| Crystal | Symmetry | Theory | Result |
|---|---|---|---|
| yttrium gallium nitride Y7Ga3N2 | Cmmm | r2SCAN meta-GGA | states at the Fermi level per eV per atom of its element (Y 4d) 0.49; states at the Fermi level per eV per atom of its element (Ga 4s) 0.009; states at the Fermi level per eV per atom of its element (Ga 4p) 0.16; states at the Fermi level per eV per atom of its element (N 2p) 0.019 |
| ZnMnZrS4 | Imma | r2SCAN meta-GGA | energy of formation -1.32 eV/atom |
| Y2Cu3Ga intermetallic | Imm2 | r2SCAN meta-GGA | mean Bader charge (Y) 1.71 e; mean Bader charge (Cu) -0.88 e; mean Bader charge (Ga) -0.78 e |
| Cs5NbS4Br2 | Amm2 | r2SCAN+rVV10 | mean Bader charge (Cs) 0.82 e; mean Bader charge (Nb) 1.96 e; mean Bader charge (S) -1.11 e; mean Bader charge (Br) -0.83 e |
| Zr3Pt4 | R-3 | r2SCAN meta-GGA | mean Bader charge (Zr) 1.85 e; mean Bader charge (Pt) -1.39 e |
| calcium aluminum nitride Ca3AlN3 | Cmcm | r2SCAN meta-GGA | mean electron mass 0.27 m_e |
| Pd5InSn intermetallic | P4/mmm | r2SCAN meta-GGA | reflectance (450 nm) 58 %; reflectance (550 nm) 65 %; reflectance (633 nm) 69 %; reflectance (650 nm) 69 % |
| Mg2Pt3Ge | P63/mmc | r2SCAN meta-GGA | mean Bader basin volume (Mg) 6.1 Å³; mean Bader basin volume (Pt) 24.2 Å³; mean Bader basin volume (Ge) 14.3 Å³ |
| TiTaW4 | Cmmm | r2SCAN meta-GGA | states at the Fermi level per eV per atom of its element (Ti 3d) 0.71; states at the Fermi level per eV per atom of its element (Ta 5d) 0.43; states at the Fermi level per eV per atom of its element (W 5d) 0.53 |
| ytterbium oxyhydroxide | P2_1/m | r2SCAN meta-GGA | bulk over shear modulus 1.89; longitudinal sound speed 5.05 km/s; transverse sound speed 2.82 km/s; mean sound speed 3.14 km/s; Debye temperature 427 K; minimum lattice thermal conductivity 1.2 W/(m K) |
| rubidium lithium iridium hydride Rb2LiIrH6 | P-3m1 | r2SCAN shifted to the HSE06 gap + SOC | onset of direct absorption at 1 per μm 4.67 eV; calculated onset above band gap 0.22 eV; onset of direct absorption at 10 per μm 5.83 eV; direct absorption at 589 nm 0.00 per μm; efficiency of an ideal solar cell 0.5 μm thick by direct absorption 0.0 % |
| L12 Mg3In | Pm-3m | r2SCAN meta-GGA | unscreened plasma energy of free electrons 7.81 eV; lowest plasmon 11.53 eV; plasmonic quality −ε1/ε2 at 633 nm 1.8; sunlight absorbed by an opaque piece 16 %; daylight through a 10 nm film 19 %; mean interband ε2 from 800 to 2500 nm 42 |
| (C2H10N2)(C4H2O4) | P-1 | r2SCAN+rVV10 | elastic constant (C45) 0.3 GPa; elastic constant (C46) 7.6 GPa; elastic constant (C56) -4.1 GPa |
| Li2RuH6 | Immm | r2SCAN meta-GGA | electron density of states mass 0.75 m_e; effective density of conduction states at 300 K 1.6e+19 per cm³; distance to the next conduction band 2.91 eV; hole mass 2.8 m_e; hole density of states mass 12 m_e; effective density of valence states at 300 K 1e+21 per cm³ |
| SnBr4·5H2O | C2/c | r2SCAN+rVV10 | elastic constant (C11) 28.8 GPa; elastic constant (C12) 10.2 GPa; elastic constant (C13) 12.2 GPa; elastic constant (C22) 31.8 GPa; elastic constant (C23) 9.6 GPa; elastic constant (C33) 39.5 GPa |
| C6H10Br2N2 | P2_1/c | r2SCAN+rVV10 | energy above hull 152 meV/atom; cohesive energy 4.35 eV/atom; density 1.98 g/cm³ |